At the DFT (r2SCAN) level, Na3MoO3F3 [R3] shows a C15 of -5.3 GPa.